At the CHGNet 0.3.0 (machine-learned potential) level, As1 Cr1 Cu1 I1 [R3m, rhombohedral] shows a V/N of 24.6 Å^3/atom.
At the rev-vdW-DF2 level, B4 In1 P5 [R3m, rhombohedral] shows a V/N of 14.3 Å^3/atom.